Simulation summary

## bare β-Mo2N(001), recoil ejection of N from the surface, kick along the outward normal to the N atom, which has 5 N-Mo bonds to the surface and is outermost, 1.44 nm² cell at 0 K, one trajectory after a recoil of 8.748 eV
r²SCAN molecular dynamics results
restoring force on N at 5 fs: 3.38 eV/Å
restoring force on N at 10.57 fs: 4.68 eV/Å
restoring force on N at 16.21 fs: 4.95 eV/Å
restoring force on N at 25.56 fs: 2.44 eV/Å
restoring force on N at 39.62 fs: 0.93 eV/Å
restoring force on N at 56.46 fs: 0.29 eV/Å